compound & case & functional & remark & harmonic O-H stretch wavenumber [cm-1] & O-H bond length [Å] & Bader charge of H [e] \\
\hline
interstitial H in amorphous InGaZnO4 of low density (4.75 g/cm³) & charge -1, as a hydroxyl whose O is bonded to Zn at 1.91 Å, In at 2.26 Å, with the next O 1.75 Å from H & r²SCAN & a learned potential made the glass; this method's wavenumbers just missed their lab check & 3428 & 0.977 & 0.57 \\
hydrogen interstitial (H_i) in a-In-Ga-Zn-O with In:Ga:Zn = 3:2:1 & hydroxyl form, q = +1, O bound to Zn/In at 2.03/2.23 Å, next-closest O to H 1.85 Å away & r²SCAN & a learned potential made the glass; this method's wavenumbers just missed their lab check & 3371 & 0.985 & 0.60 \\
hydrogen interstitial (H_i) in a-In-Ga-Zn-O with In:Ga:Zn = 1:1:4 & q = -1, O–H group with O–Ga = 1.91 Å, O–Zn = 2.06, 2.46 Å, H···O = 1.82 Å to the next O & r²SCAN & a learned potential made the glass; this method's wavenumbers just missed their lab check & 3365 & 0.983 & 0.61 \\
H at an interstitial site in amorphous In-Zn oxide (In:Zn = 2:1 at. ratio) & q = -1, hydroxyl site: O coordinated by In (2.19 Å), In (2.50 Å), In (2.57 Å), next O 1.99 Å away from H & r²SCAN & a learned potential made the glass; this method's wavenumbers just missed their lab check & 3433 & 0.981 & 0.57 \\
H at an interstitial site in amorphous Ga-Zn oxide (Ga:Zn = 5:1 at. ratio) & charge -1, H bonded to an O whose Ga neighbours lie at 1.91 and 1.95 Å, next O at 1.55 Å from the H & r²SCAN & a learned potential made the glass; this method's wavenumbers just missed their lab check & 2851 & 1.007 & 0.63 \\
interstitial H in amorphous Ga-Zn oxide (Ga:Zn = 1:2) & charge -1, as a hydroxyl whose O is bonded to Ga at 1.89 Å, Ga at 2.05 Å, with the next O 1.65 Å from H & r²SCAN & a learned potential made the glass; this method's wavenumbers just missed their lab check & 2916 & 1.007 & 0.63 \\
H at an interstitial site in amorphous In-Zn oxide (In:Zn = 1:3 at. ratio) & q = +1, O–H group with O–Zn = 2.06 Å, O–In = 2.16, 2.30 Å, H···O = 1.56 Å to the next O & r²SCAN & a learned potential made the glass; this method's wavenumbers just missed their lab check & 2653 & 1.019 & 0.62 \\
hydrogen interstitial (H_i) in a-In-Ga-Zn-O with In:Ga:Zn = 2:1:1 & charge +1, H bonded to an O whose In neighbours lie at 2.16 and 2.22 Å, next O at 2.06 Å from the H & r²SCAN & a learned potential made the glass; this method's wavenumbers just missed their lab check & 3482 & 0.980 & 0.60 \\
hydrogen interstitial (H_i) in a-In-Ga-Zn-O with In:Ga:Zn = 1:3:6 & q = +1, O–H configuration, O bonds to Ga/Zn/In of 2.01/2.07/2.27 Å, second-shortest H–O distance 1.61 Å & r²SCAN & a learned potential made the glass; this method's wavenumbers just missed their lab check & 2775 & 1.013 & 0.62 \\
H at an interstitial site in amorphous In-Zn oxide (In:Zn = 5:1 at. ratio) & q = +1, hydroxyl site: O coordinated by In (2.26 Å), In (2.32 Å), In (2.41 Å), next O 1.88 Å away from H & r²SCAN & a learned potential made the glass; this method's wavenumbers just missed their lab check & 3282 & 0.990 & 0.61 \\
H at an interstitial site in amorphous In-Ga oxide (In:Ga = 2:1 at. ratio) & q = -1, O–H group with O–In = 2.19, 2.23 Å, O–Ga = 2.24 Å, H···O = 1.99 Å to the next O & r²SCAN & a learned potential made the glass; this method's wavenumbers just missed their lab check & 3445 & 0.981 & 0.60 \\
H at an interstitial site in amorphous In-Ga oxide (In:Ga = 1:1 at. ratio) & q = +1, hydroxyl site: O coordinated by In (2.26 Å), In (2.28 Å), In (2.33 Å), next O 1.89 Å away from H & r²SCAN & a learned potential made the glass; this method's wavenumbers just missed their lab check & 3451 & 0.980 & 0.60 \\
hydrogen interstitial (H_i) in a-In-Sn-Zn-O with In:Sn:Zn = 3:1:2 & q = -1, hydroxyl site: O coordinated by In (2.15 Å), In (2.16 Å), In (2.54 Å), next O 1.92 Å away from H & r²SCAN & a learned potential made the glass; this method's wavenumbers just missed their lab check & 3354 & 0.984 & 0.61 \\
hydrogen interstitial (H_i) in a-In-Al-Zn-O with In:Al:Zn = 3:1:2 & hydroxyl form, q = +1, O bound to Zn/In at 1.94/2.20 Å, next-closest O to H 1.84 Å away & r²SCAN & a learned potential made the glass; this method's wavenumbers just missed their lab check & 3369 & 0.982 & 0.59 \\
interstitial H in amorphous In-Ga oxide (In:Ga = 1:5) & charge +1, as a hydroxyl whose O is bonded to Ga at 1.88 Å, Ga at 1.89 Å, with the next O 1.44 Å from H & r²SCAN & a learned potential made the glass; this method's wavenumbers just missed their lab check & 2324 & 1.043 & 0.65 \\
interstitial H in amorphous In-Ga-Zn oxide (In:Ga:Zn = 1:3:2) & charge +1, as a hydroxyl whose O is bonded to Zn at 2.03 Å, In at 2.11 Å, Zn at 2.23 Å, with the next O 2.35 Å from H & r²SCAN & a learned potential made the glass; this method's wavenumbers just missed their lab check & 3715 & 0.967 & 0.56 \\
interstitial H in amorphous Ga-Zn oxide (Ga:Zn = 2:1) & charge -1, as a hydroxyl whose O is bonded to Zn at 1.93 Å, Ga at 1.94 Å, with the next O 1.98 Å from H & r²SCAN & a learned potential made the glass; this method's wavenumbers just missed their lab check & 3592 & 0.973 & 0.59 \\
interstitial H in amorphous In-Ga-Zn oxide (In:Ga:Zn = 2:1:3) & charge +1, as a hydroxyl whose O is bonded to In at 2.20 Å, Zn at 2.26 Å, In at 2.40 Å, with the next O 1.64 Å from H & r²SCAN & a learned potential made the glass; this method's wavenumbers just missed their lab check & 2913 & 1.005 & 0.61 \\
hydrogen interstitial (H_i) in a-In-Ga-Zn-O with In:Ga:Zn = 2:2:1 & charge -1, H bonded to an O whose In neighbours lie at 2.17 and 2.28 Å, next O at 2.17 Å from the H & r²SCAN & a learned potential made the glass; this method's wavenumbers just missed their lab check & 3644 & 0.970 & 0.57 \\
H at an interstitial site in amorphous In-Ga oxide (In:Ga = 1:2 at. ratio) & charge -1, H bonded to an O whose Ga neighbours lie at 1.87 and 1.88 Å, next O at 1.37 Å from the H & r²SCAN & a learned potential made the glass; this method's wavenumbers just missed their lab check & 1640 & 1.089 & 0.63 \\
interstitial H in amorphous In-Ga oxide (In:Ga = 3:1) & charge -1, as a hydroxyl whose O is bonded to In at 2.15 Å, In at 2.34 Å, In at 2.37 Å, with the next O 2.14 Å from H & r²SCAN & a learned potential made the glass; this method's wavenumbers just missed their lab check & 3588 & 0.975 & 0.59 \\
hydrogen interstitial (H_i) in a-In-Ga-Zn-O with In:Ga:Zn = 2:1:2 & hydroxyl form, q = -1, O bound to Ga/Zn at 1.82/1.99 Å, next-closest O to H 1.7 Å away & r²SCAN & a learned potential made the glass; this method's wavenumbers just missed their lab check & 3036 & 1.000 & 0.63 \\
H at an interstitial site in amorphous In-Zn oxide (In:Zn = 1:5 at. ratio) & q = -1, O–H group with O–Zn = 2.03, 2.04 Å, O–In = 2.42 Å, H···O = 1.69 Å to the next O & r²SCAN & a learned potential made the glass; this method's wavenumbers just missed their lab check & 3025 & 1.001 & 0.62 \\
H at an interstitial site in amorphous Ga-Zn oxide (Ga:Zn = 1:1 at. ratio) & hydroxyl form, q = -1, O bound to Ga/Zn at 1.83/1.95 Å, next-closest O to H 1.59 Å away & r²SCAN & a learned potential made the glass; this method's wavenumbers just missed their lab check & 3059 & 0.996 & 0.64 \\
interstitial H in amorphous In-W oxide (In:W = 5:1) & charge -1, as a hydroxyl whose O is bonded to In at 2.17 Å, In at 2.29 Å, In at 2.46 Å, with the next O 1.87 Å from H & r²SCAN & a learned potential made the glass; this method's wavenumbers just missed their lab check & 3474 & 0.979 & 0.61 \\
interstitial H in amorphous In-Ga-Zn oxide (In:Ga:Zn = 4:2:3) & charge +1, as a hydroxyl whose O is bonded to In at 2.17 Å, In at 2.32 Å, In at 2.34 Å, with the next O 1.89 Å from H & r²SCAN & a learned potential made the glass; this method's wavenumbers just missed their lab check & 3513 & 0.974 & 0.59 \\
interstitial H in amorphous In-Ga-Zn oxide (In:Ga:Zn = 4:1:1) & charge +1, as a hydroxyl whose O is bonded to In at 2.12 Å, In at 2.20 Å, with the next O 1.7 Å from H & r²SCAN & a learned potential made the glass; this method's wavenumbers just missed their lab check & 3211 & 0.989 & 0.62 \\
H at an interstitial site in amorphous In-Zn oxide (In:Zn = 1:2 at. ratio) & charge +1, H bonded to an O whose In neighbours lie at 2.15 and 2.16 Å, next O at 1.61 Å from the H & r²SCAN & a learned potential made the glass; this method's wavenumbers just missed their lab check & 2888 & 1.005 & 0.61 \\
hydrogen interstitial (H_i) in a-In-Ga-Zn-O with In:Ga:Zn = 1:4:1 & hydroxyl form, q = -1, O bound to Ga/In at 2.06/2.12 Å, next-closest O to H 1.7 Å away & r²SCAN & a learned potential made the glass; this method's wavenumbers just missed their lab check & 3111 & 0.993 & 0.60 \\
hydrogen interstitial (H_i) in a-In-Ga-Zn-O with In:Ga:Zn = 3:1:1 & q = -1, O–H group with O–Zn = 2.01 Å, O–In = 2.13, 2.63 Å, H···O = 2.11 Å to the next O & r²SCAN & a learned potential made the glass; this method's wavenumbers just missed their lab check & 3597 & 0.973 & 0.58 \\
H at an interstitial site in amorphous Ga-Zn oxide (Ga:Zn = 1:5 at. ratio) & q = +1, O–H group with O–Ga = 1.90 Å, O–Zn = 2.08, 2.26 Å, H···O = 1.61 Å to the next O & r²SCAN & a learned potential made the glass; this method's wavenumbers just missed their lab check & 2797 & 1.012 & 0.63 \\
H at an interstitial site in amorphous Sn-Zn oxide (Sn:Zn = 1:2 at. ratio) & q = -1, O–H group with O–Zn = 2.11, 2.12 Å, O–Sn = 2.25 Å, H···O = 2.2 Å to the next O & r²SCAN & a learned potential made the glass; this method's wavenumbers just missed their lab check & 3686 & 0.968 & 0.55 \\